First-principles data

At the r²SCAN molecular dynamics level, the recoil ejection of HfCl2 from the surface of (1̄11) facet of monoclinic HfO₂, bare before replacement of O by 2 Cl at 5.3 nm⁻² (collective outward surface-normal recoil of 19.99 eV on HfCl₂ with its co-shared ligands, 4 Hf-O and 2 Cl-Hf substrate bonds, Hf 5.73 Å below the highest atom, 1.31 nm² cell, 0 K, one trajectory, ejecta = kicked atoms and ligands that came along, less those that separated) (remark: may be off, as the trajectory didn't conserve energy well) shows a kinetic energy associated with the fragment's normal velocity at 131.86 fs of 3.90 eV, a kinetic energy associated with the fragment's normal velocity at 165.13 fs of 2.68 eV, a kinetic energy associated with the fragment's normal velocity at 204.48 fs of 2.19 eV, a kinetic energy associated with the fragment's normal velocity at 243.48 fs of 2.21 eV, a kinetic energy associated with the fragment's normal velocity at 282.48 fs of 2.33 eV and a kinetic energy associated with the fragment's normal velocity at 321.48 fs of 2.14 eV.